Computed values

At the PBEsol on HSE06 geometries level, substitutional Ir in Si (charge 0, spin 1/2, about C3v symmetry, nucleus: Si with 4 Si at 2.35 to 2.36 Å, 6.01 Å from the atom with the most spin, mean of 3 alike) (remark: the isotropic part lacks core polarization) shows an isotropic ²⁹Si hyperfine parameter A_iso of -22.8 MHz and a b(²⁹Si) (A∥ = a + 2b) of -1.88 MHz.